Computed values

We ran PBEsol+DMFT on HfV₂N in P4/nmm, tetragonal and found that its highest long-lived on-site d-electron moment in the paramagnetic (PM) phase is 0.438 μ_B, its largest unscreened (instantaneous) d-shell local moment is 1.933 μ_B and its quasiparticle mass enhancement is 1.348.